DFT results

Compound & System & Method & Remark & Substitutional energy of Ta at the Si site (μ_Ta and μ_Si from the pure solids) [eV] & seg. energy (ref. like site at depth 4.6 Å, negative favors this site) [eV] \\
\hline
Ta in place of one Si atom 0.5 Å below the Si/Ti-terminated C54-TiSi2(131) surface & axes a < b < c & rev-vdW-DF2 & this method missed its lab check on pure metals & 0.58 & -0.95 \\